Simulation summary

Within revTPSS, Cr16Si2Al9 (space group Fmm2, #42) (two widely spaced dopants) is found to have a density of states within about 0.4 eV of the Fermi level of 0.779 states/eV per atom. Within rev-vdW-DF2, ZnCuW2S8 (space group C2, #5) is found to have a density of states within about 0.4 eV of the Fermi level of 0.351 states/eV per atom and an energy of mixing from ZnWS4 and CuWS4 in the C2/c structure of 5.719 meV/atom.